Simulation summary

Crystal & Space group & Case & Method & Result \\
\hline
SrCaAgSn & F-43m & 119Sn Mössbauer spectrum & r2SCAN meta-GGA & isomer shift against CaSnO3 or SnO2 (Sn) 2.02 mm/s; quadrupole splitting (Sn) 0.00 mm/s \\
Cl$_{5}$Cs$_{2}$ISn$_{2}$ & Amm2, orthorhombic & 119Sn Mössbauer spectroscopy & r2SCAN+rVV10 & isomer shift against CaSnO3 or SnO2 (Sn) 4.01 mm/s; quadrupole splitting (Sn) 0.44 mm/s; field gradient Vzz (Sn) -5.09 ×10²¹ V/m²; field gradient's asymmetry (Sn) 0.52 \\
Fe$_{2}$Sb$_{2}$Sn & C2/c, monoclinic & 119Sn Mössbauer spectroscopy & r2SCAN meta-GGA & isomer shift against CaSnO3 or SnO2 (Sn) 2.28 mm/s; quadrupole splitting (Sn) -2.24 mm/s; field gradient Vzz (Sn) 27.0 ×10²¹ V/m²; field gradient's asymmetry (Sn) 0.12 \\
Ni$_{2}$SbSnTi$_{2}$ & I$\bar{4}$2d, tetragonal & 119Sn Mössbauer spectroscopy & r2SCAN meta-GGA & isomer shift against CaSnO3 or SnO2 (Sn) 1.49 mm/s; quadrupole splitting (Sn) 0.06 mm/s; field gradient Vzz (Sn) -0.70 ×10²¹ V/m²; field gradient's asymmetry (Sn) 0.00 \\
LiPaSnS4 & Imma & 119Sn Mössbauer spectrum & r2SCAN+rVV10 & isomer shift against CaSnO3 or SnO2 (Sn) 3.89 mm/s; quadrupole splitting (Sn) -0.17 mm/s; field gradient Vzz (Sn) 2.00 ×10²¹ V/m²; field gradient's asymmetry (Sn) 0.11 \\
antiperovskite Mn$_{3}$NSn & Pm$\bar{3}$m, cubic & 119Sn Mössbauer spectroscopy & r2SCAN meta-GGA & isomer shift against CaSnO3 or SnO2 (Sn) 1.76 mm/s; quadrupole splitting (Sn) -0.39 mm/s; field gradient Vzz (Sn) 4.65 ×10²¹ V/m²; field gradient's asymmetry (Sn) 0.00 \\
AuIn6Sn2 & P-62m & 119Sn Mössbauer spectrum & r2SCAN meta-GGA & isomer shift against CaSnO3 or SnO2 (Sn) 2.46 mm/s; quadrupole splitting (Sn) -0.25 mm/s; field gradient Vzz (Sn) 3.07 ×10²¹ V/m²; field gradient's asymmetry (Sn) 0.00 \\
PdRu$_{2}$Sc$_{3}$Sn$_{3}$ & P$\bar{6}$2m, hexagonal & 119Sn Mössbauer spectroscopy & r2SCAN meta-GGA & isomer shift against CaSnO3 or SnO2 (Sn) 1.69 mm/s; quadrupole splitting (Sn) -1.49 mm/s; field gradient Vzz (Sn) 16.5 ×10²¹ V/m²; field gradient's asymmetry (Sn) 0.76 \\
Ba$_{2}$CaSn$_{6}$ & P$\bar{3}$m1, trigonal & 119Sn Mössbauer spectroscopy & r2SCAN meta-GGA & isomer shift against CaSnO3 or SnO2 (Sn) 2.30 mm/s; quadrupole splitting (Sn) 1.27 mm/s; field gradient Vzz (Sn) -14.1 ×10²¹ V/m²; field gradient's asymmetry (Sn) 0.73 \\
Pd$_{5}$Sn$_{2}$ & Cccm, orthorhombic & 119Sn Mössbauer spectroscopy & r2SCAN meta-GGA & isomer shift against CaSnO3 or SnO2 (Sn) 1.65 mm/s; quadrupole splitting (Sn) 0.78 mm/s; field gradient Vzz (Sn) -9.16 ×10²¹ V/m²; field gradient's asymmetry (Sn) 0.38 \\
BaGaMgSn$_{2}$ & I$\bar{4}$m2, tetragonal & 119Sn Mössbauer spectroscopy & r2SCAN meta-GGA & isomer shift against CaSnO3 or SnO2 (Sn) 2.15 mm/s; quadrupole splitting (Sn) 1.74 mm/s; field gradient Vzz (Sn) -20.8 ×10²¹ V/m²; field gradient's asymmetry (Sn) 0.28 \\
Mg$_{2}$Rh$_{3}$Sn & P$\bar{3}$m1, trigonal & 119Sn Mössbauer spectroscopy & r2SCAN meta-GGA & isomer shift against CaSnO3 or SnO2 (Sn) 1.26 mm/s; quadrupole splitting (Sn) 0.07 mm/s; field gradient Vzz (Sn) -0.90 ×10²¹ V/m²; field gradient's asymmetry (Sn) 0.00 \\
Gd$_{5}$Sn$_{3}$ & P6$_{3}$/mcm, hexagonal & 119Sn Mössbauer spectroscopy & r2SCAN meta-GGA & isomer shift against CaSnO3 or SnO2 (Sn) 1.78 mm/s; quadrupole splitting (Sn) -0.76 mm/s; field gradient Vzz (Sn) 9.08 ×10²¹ V/m²; field gradient's asymmetry (Sn) 0.18 \\
N$_{2}$SnZr$_{3}$ & P6$_{3}$/mmc, hexagonal & 119Sn Mössbauer spectroscopy & r2SCAN meta-GGA & isomer shift against CaSnO3 or SnO2 (Sn) 2.02 mm/s; quadrupole splitting (Sn) 2.42 mm/s; field gradient Vzz (Sn) -29.2 ×10²¹ V/m²; field gradient's asymmetry (Sn) 0.00 \\
Ga$_{4}$SnSr$_{2}$Zn$_{3}$ & P$\bar{4}$m2, tetragonal & 119Sn Mössbauer spectroscopy & r2SCAN meta-GGA & isomer shift against CaSnO3 or SnO2 (Sn) 1.95 mm/s; quadrupole splitting (Sn) 0.81 mm/s; field gradient Vzz (Sn) -9.82 ×10²¹ V/m²; field gradient's asymmetry (Sn) 0.00 \\
Sr2Zn5Sn & Cmcm & 119Sn Mössbauer spectrum & r2SCAN meta-GGA & isomer shift against CaSnO3 or SnO2 (Sn) 1.95 mm/s; quadrupole splitting (Sn) 0.84 mm/s; field gradient Vzz (Sn) -10.1 ×10²¹ V/m²; field gradient's asymmetry (Sn) 0.06 \\